Mo4Pd3Pt intermetallic [Fmm2] | SOGGA | E_form: -0.1 eV/atom
yttrium titanium nitride (Y2TiN3) [Cmmm] | r2SCAN meta-GGA | E_form: -1.8 eV/atom
uranium lanthanum oxide (ULa2O6) [P-3m1] | HSE06 hybrid DFT (remark: doubtful: it includes the strain energy of another functional's geometry) | E_form: -3.6 eV/atom
rubidium indium bismuth bromide (Rb2InBiBr6) [Fm-3m] | HSE06 hybrid DFT | E_form: -1.3 eV/atom
Cu2FeGeSe4 [Pmn21] | mBEEF (remark: not the ground state; doubtful: it includes the strain energy of another functional's geometry) | E_form: -0.2 eV/atom
Y2LuHf3Ir6 intermetallic [Immm] | rVV10+SOC | E_form: -0.8 eV/atom
Pb2Ca2Sb2Se [I4/mmm] | HSE06 hybrid DFT | E_form: -0.6 eV/atom
RuSnPb intermetallic [Ima2] | PBEsol+SOC (remark: doubtful: it includes the strain energy of another functional's geometry) | E_form: 0.0 eV/atom
Ni3GeS4 [Pmm2] | r2SCAN+rVV10 | E_form: -0.4 eV/atom
Co3FePdNi3 [P4mm] | r2SCAN meta-GGA (remark: doubtful: it includes the strain energy of another functional's geometry) | E_form: 0.0 eV/atom
Sn5S6 [C2/m] | r2SCAN meta-GGA | E_form: -0.4 eV/atom
Al5N2Sb3 [Cm] | DFT (PBEsol) | E_form: -0.4 eV/atom
Cu2CoAlO4 [P-3m1] | RPA@r2SCAN | E_form: -1.7 eV/atom
sodium beryllium arsenide (NaBe4As3) [R-3m] | SevenNet-l3i5 (machine-learned potential) | E_form: -0.3 eV/atom
Ca4HgPb2 [R-3m] | N12 | E_form: -0.4 eV/atom
tin titanium telluride (Sn2TiTe6) [C2/m] | rev-vdW-DF2 | E_form: -0.3 eV/atom